orthorhombic BaSrCeSnO<sub>6</sub> (Pmmm, no. 47) was studied in DFT-r2SCAN (remark: doubtful: the cell and its end members may not have kept one structure), where its Ba<sub>2</sub>CeSnO<sub>6</sub>–Sr<sub>2</sub>CeSnO<sub>6</sub> mixing energy (P4/mmm endmembers as reference) equals 1.093 meV/atom.